When a Cs₂SnCl₆(111) slab (Fm3̄m) (d_slab = 11.5 Å) is calculated with PET-MAD-S 1.6 (machine-learned potential), the surface energy is 0.1 J/m^2. We ran BLYP on ordered PbSe₀.₂₅S₀.₇₅ (Pm3̄m) and found that its E_f is -0.6 eV per atom.